Within DFT-PBE, Al$_2$GaP$_2$As (No. 156) is found to have an average electron effective mass of 0.35 mₑ.

HZO (No. 7) (at 10 GPa) was studied in mBJ (remark: doubtful), where its average electron effective mass equals 2.07 mₑ.